Cu substituting for Ni at the coincidence interface of Si-terminated NiSi₂(111) with N-terminated TiN(111) (substituting at the Ni site of greatest compression, areal density one solute per 0.88 nm², 7:12 cell matching, rotation angle 10.9°, TiN in-plane strains of -2.8% and -2.8%) was studied in DFT-r2SCAN (remark: not checked against measurements; an idealized interface, with no sites tried inside the TiN), where its segregation energy from a substitutional site in bulk NiSi2 (negative if bound) equals -0.54 eV.
Within DFT-r2SCAN, P substituting for Ni at the coincidence interface of Si-terminated NiSi2(111) with O-terminated α-quartz SiO2(0001) (Ni replaced by a solute atom 2.3 Å from the interface, coverage one solute per 0.88 nm², 7 and 4 surface cells matched, relative rotation 19.1°, SiO₂ strained 2.4% and 2.4%) (remark: not checked against measurements; an idealized interface, with no sites tried inside the SiO2; the partner has distorted; may depend strongly on the coverage) is found to have a segregation energy from a substitutional site in bulk NiSi2 (negative if bound) of -0.99 eV.